DFT results

heavily doped AlSb (F-43m) with 3.12% substitution of Sb by Se ([Se] = 5.4×10²⁰ cm⁻³), ordered neutral dopants, r2SCAN+rVV10 lattice parameters of the pristine host, spin-orbit coupling neglected / LAK on r2SCAN geometries (remark: not checked against measurements; its carriers are neither clearly free nor bound) / ΔEV on doping (host-core aligned): -0.057 eV / spectral weight PKm(k) of the valence band edge state: 97 % / proportion of the VBM wavefunction residing on Se: 0.8 %
anatase TiO₂:Si (I41/amd) with Si_Ti on 3.12% of Ti sites, 9.1×10²⁰ cm⁻³, periodic neutral impurities, r2SCAN lattice of the undoped host, spin-orbit coupling neglected / r2SCAN (remark: not checked against measurements) / ΔEV on doping (host-core aligned): 0.024 eV / spectral weight PKm(k) of the valence band edge state: 98 % / proportion of the VBM wavefunction residing on Si: 0.0 % / ΔEC on doping (host-core aligned): 0.041 eV / spectral weight PKm(k) of the conduction band edge state: 95 % / CBM weight on Si: 0.0 %